Computed values

Formula, Symmetry, Method, Direct absorption edge (α = 10 μm⁻¹) [eV], Direct absorption coefficient at 589 nm [per μm], "Ideal solar cell efficiency η (thickness L = 0.5 μm, direct absorption) [%]"
Pb₂CrTaO₆, "Fm-3m, no. 225", r²SCAN+U shifted to the HSE06 gap, 4.47, 0.00, 0.0
YBiF6, Fm-3m, r²SCAN shifted to the HSE06 gap+SOC, 5.79, 0.00, 0.0